DFT results

| compound | space group | case | functional | remark | result | measured |
|---|---|---|---|---|---|---|
| half-Heusler ZrCoSb (110) surface | #216 | NSP calculation | r2SCAN | - | specific surface energy 1.86 J/m2 | - |
| ReAl2Si | P42/mnm | temperature: 300 | HSE06 | - | κ$_L$,c (300 K, BTE, HSE06) 12.32 W/m-K; HSE06 isotope effect P = κ$_{pure}$/κ$_{nat}$ − 1 on the lattice thermal conductivity at 300 K 0.8 % | - |
| CuBO2 | R-3m | - | r2SCANh | - | calculated E$_g$ 2.68 eV | - |
| BST50 | #123 | - | G0W0 with the Bethe-Salpeter equation (from r2SCAN) | estimated for the indirect exciton, with the direct one at 3.44 eV | calculated E$_g$^opt (G0W0+BSE) 3.22 eV | Ba0.5Sr0.5TiO3 (alloy, Pm-3m): optical gap = 3.96 eV (film) |